compound & space group & functional & real part ε_1 of the complex permittivity for 633 nm light & imaginary dielectric function ε_2(633 nm) \\
\hline
Hf4In3 & No. 191 & r²SCAN & 4.0 & 20 \\
Sr2Cu2Si & No. 15 & r²SCAN & -3.5 & 14 \\